Computed values

According to DFT (PBEsol), Ir lattice sites left vacant at random in iridium monosilicide (IrSi) (#62) (12.0 per 100 lattice sites, or 24% of the Ir sites) (remark: a cell changed shape, which a film might not allow) has a minimum interatomic distance r_min for Ir-Ir pairs of 2.75 Å, a minimum interatomic distance r_min for Ir-Si pairs of 2.25 Å and a minimum interatomic distance r_min for Si-Si pairs of 2.33 Å.